Calculated properties

Li<sub>2</sub>CdGeSe<sub>2</sub>Te<sub>2</sub> (space group No. 42) / SG4 (remark: doubtful) / hole mass (harmonic mean over directions): 0.712 m_e